Within DFT (r2SCAN), the point defect H_i (q = 0) in Sc3Pd2Ge4 (space group No. 12) (27-atom supercell, referenced to the pure elements) is found to have a formation energy E_f of 0.38 eV.